TcNi2 (Immm) by r²SCAN → shear modulus μ 116 GPa, Young's modulus (Y) 305 GPa
rocksalt CaPo by r2SCAN+rVV10 → theoretical density 6.02 g cm⁻³, energy relative to competing phases -429 meV per atom, E_coh per atom 3.96 eV atom⁻¹; vs experiment: density = 6.04 g/cm³ (halite type)
Ba3OTe2 (Pnma) by a photodiode's simulation (drift-diffusion, with HSE06's gap and AMSET on r2SCAN's bands) → photodiode 3 dB bandwidth 1.17 GHz, bandwidth-efficiency product (BEP) 1.17 GHz, photocurrent density at saturation 94.3 A/cm², quantum efficiency at a wavelength of 248 nm 100 %
AgZn2InS4 (I-42m) by r²SCAN → bulk modulus K 69 GPa
Cs2AgYBr6 (Fm-3m), (110) surface plane by r²SCAN → surface energy per unit area 0.19 J m⁻²
stannite Cu2CdSiTe4 (I-42m) by r²SCAN → ε_elec from r2SCAN 10.79
ScCu2 (I4/mmm) by r2SCAN with the coupling to phonons → Sommerfeld constant from r2SCAN with any spin-orbit coupling correction included 3.23 mJ/(mol K²)
Mn3Al2B2 (Cmmm), (111) surface by r²SCAN → surface energy per unit area 1.83 J m⁻²
RbSmS2 (R-3m) by HSE (remark: 4f levels left out) → computed Eg 3.14 eV
CuGa2AsTe2 (I-4m2), (101) surface by r2SCAN+rVV10 (remark: may be polar) → surface energy per unit area 0.68 J m⁻²
CaPbTe2 (R-3m), temperature: 300, mass of: Ca, mass: 207.2 by Boltzmann equation in r2SCAN, with Ca's mass set to 207.2 → relative coherence contribution to the lattice thermal conductivity at room temperature (BTE, r2SCAN, one element's mass changed) 6.36 %, four-phonon scattering fraction for heat-carrying modes at room temperature from the Boltzmann transport equation with r2SCAN and an altered atomic mass for one element 15.0 %, phonon mean free path at 50% cumulative lattice thermal conductivity at room temperature (BTE, r2SCAN, one element's mass changed) 14.2 nm, κL along a at room temperature (BTE, r2SCAN, one element's mass modified) 1.73 W/m·K, κl,b (300 K, BTE, r2SCAN, mass substitution on one element) 1.73 W/m·K, c-axis lattice thermal conductivity at room temperature from the Boltzmann transport equation in r2SCAN with the atomic mass of one element altered 1.85 W/m·K
Sr2Zn3Si (Fmmm) by r2SCAN+rVV10 → E_form -0.34 eV atom⁻¹
MoOF3 (Cmcm) by r²SCAN → E_form -2.59 eV atom⁻¹
KSb2Se4 (P-1) by r2SCAN+rVV10 → theoretical density 4.87 g cm⁻³, energy relative to competing phases -3 meV per atom, E_coh per atom 3.05 eV atom⁻¹
Ba4As3 (I-43d) by r2SCAN+rVV10 → plasma energy along the a direction 1.41 eV, plasma frequency for light polarized along b 1.41 eV, c-axis plasma frequency 1.41 eV, maximum plasma frequency over all directions 1.41 eV
Ca6Sn2NF (Fm-3m) by strained cells' stresses (r2SCAN) → longitudinal modulus used as AMSET input 108 GPa
Nb5AlSn2 (I4/mcm), (100) surface plane by r²SCAN → work function Φ 4.34 eV
ZnSc2Se4 spinel by r2SCAN+rVV10 → aa component of the lattice thermal conductivity tensor at room temperature (BTE with r2SCAN force constants) 6.84 W/m·K, r2SCAN lattice thermal conductivity κL in the b direction at room temperature from the phonon Boltzmann equation 6.84 W/m·K, c-axis phonon thermal conductivity κph at room temperature (Boltzmann transport equation, r²SCAN meta-GGA) 6.84 W/m·K, phonon mean free path at 50% cumulative lattice thermal conductivity at room temperature (BTE, r2SCAN) 99.7 nm, mean κ_lat at room temperature with no phonon–isotope scattering (r2SCAN phonon BTE) 6.97 W/m·K, Γ_4ph/Γ_total of heat-carrying phonons at room temperature (r2SCAN, BTE) 7.5 %
brownmillerite-type Sr2In2O5, (010) surface plane by r²SCAN → ionisation energy 5.71 eV
MgHgSn2As4 (I-4) by r2SCAN+rVV10 → theoretical density 5.71 g cm⁻³, energy relative to competing phases 13 meV per atom, E_coh per atom 2.93 eV atom⁻¹
HfMoN2 (P63/mmc), (10-12) surface by r²SCAN → work function Φ 3.92 eV
K2Ta3Cl9 (C2/m) by r²SCAN (remark: without LO-TO splitting) → highest phonon wavenumber at q = 0 (without LO–TO splitting) 332 1/cm
Ba2TiOF6 (Cc), (001) surface plane by r2SCAN+U+rVV10 → surface energy per unit area 0.67 J m⁻²
Y2ScN3 (P-3m1) by BSE on r2SCAN → N K-edge linear dichroism 0.59 Mb, BSE core-exciton binding energy of the first N K-edge peak -2.0 eV
1T'-TaTe2 by r²SCAN → root-mean-square band velocity at EF 4.08 10⁵ m/s, plasma energy along the a direction 1.47 eV, plasma frequency for light polarized along b 3.53 eV, c-axis plasma frequency 1.49 eV, average in-plane plasma frequency (r2SCAN) 2.70 eV
NaMgSn (Imm2) by r²SCAN → theoretical density 3.47 g cm⁻³, energy relative to competing phases 84 meV per atom, E_coh per atom 2.20 eV atom⁻¹, DOS at the Fermi level 0.28 per eV per atom
Al2Te3 (Cc), temperature: 300, mass of: Al, mass: 67.0 by Boltzmann equation in r2SCAN+rVV10, with Al's mass set to 67 → Tr(κph)/3 at room temperature from the phonon Boltzmann equation at the r2SCAN level, with one atomic species assigned a different mass 2.99 W/m·K, r2SCAN Boltzmann-transport lattice thermal conductivity κl along the best-conducting direction at room temperature after mass substitution on one element 3.80 W/m·K, lattice thermal conductivity along the least conductive direction at room temperature (BTE, r2SCAN, one element's atomic mass modified) 2.52 W/m·K, lattice thermal conductivity anisotropy κ_max/κ_min at room temperature with one element's mass changed (BTE, r2SCAN) 1.51, mean phonon thermal conductivity of the isotopically pure crystal at room temperature from the Boltzmann transport equation in r2SCAN, with the mass of one element altered 3.03 W/m·K, mean relative phonon linewidth at room temperature (BTE, r2SCAN, one element's mass changed) 1.02 %
OsO3 (Fd-3m) by r²SCAN → E_form -0.96 eV atom⁻¹
Ag2InBSe4 (P1) by r2SCAN+rVV10 → computed Eg 1.14 eV
Li2Ni2C (P4/mmm) by r²SCAN → highest magnetic moment on any atom 0.36 μB, magnetisation μ0M 0.17 T, magnitude of the spin polarisation P at the Fermi energy 7 %, ferromagnetic stabilization energy relative to the lowest competing magnetic order 9 meV per magnetic atom
AgHg2InSe4 (Cm) by r²SCAN → mean atomic volume 28.8 Å³/atom
Sc3IrAl3Ge2 (P-62m), (10-10) surface plane by r²SCAN → surface energy per unit area 1.38 J m⁻²